First-principles data

* FeNi4 in I4/m: SevenNet-l3i5 (machine-learned potential) elastic constant C44 116.8 GPa, highest zone-centre vibration of the computed cell 241.9 cm⁻¹, Poisson's ratio (Hill average) 0.309, longitudinal speed of sound in a polycrystal 5.573 km/s, transverse speed of sound in a polycrystal 2.931 km/s, elastic Debye temperature 439.7 K
* LaPd2SbP in P4/nmm: PET-OMat-S (machine-learned potential) elastic constant C44 30.42 GPa, Poisson's ratio (Hill average) 0.356, longitudinal speed of sound in a polycrystal 4.266 km/s, transverse speed of sound in a polycrystal 2.017 km/s, elastic Debye temperature 246.1 K